DFT results

| compound | system | functional | remark | net s spin on the atom (in its PAW sphere) [electrons] |
|---|---|---|---|---|
| a-InGaZnO₄ obtained at a quenching rate of 3 K ps⁻¹ | H atom (neighbours Zn at 1.70 Å (which has 4 O), Zn at 1.83 Å (5 O); nearest O at 2.48 and 2.57 Å) at interstitial H (charge 0; as H on metal; nearest metals Zn at 1.7 Å, Zn at 1.8 Å, Ga at 2.9 Å, Zn at 3.4 Å and Zn at 3.5 Å) | HSE06 on r2SCAN geometries | a learned potential made the glass; this form is never the stable one in HSE06 | 0.205 |